RuAl (CsCl structure) Σ3 (111)[1-10] STGB containing Si substituted for Ru (3.24 solute atoms per nm²) was studied in r2SCAN, where its nearest-neighbor Si-Ru distance (shortest) equals 2.32 Å, its nearest-neighbor Si-Al distance (shortest) equals 2.56 Å, its Bader charge q_B of the Si impurity equals -0.57 e and its extra boundary-normal displacement of the grains compared with the clean boundary (positive = expansion) equals 0.02 Å.

Within r2SCAN, Si at the (10-11)[1-210] symmetric tilt grain boundary in hcp Ru (substituting for Ru, 7.6 solute atoms per nm²) is found to have a nearest-neighbor Si-Ru distance (shortest) of 2.47 Å, a nearest-neighbor Si-Si distance (shortest) of 2.70 Å, a Bader charge q_B of the Si impurity of 0.53 e and an extra boundary-normal displacement of the grains compared with the clean boundary (positive = expansion) of -0.21 Å.